- gold oxychloride (AuOCl) in R-3: HSE06 computed least direct gap 2.54 eV
- CrFeNi2 in I4/mmm: r²SCAN lead of parallel spins over the best other order -226 meV per magnetic atom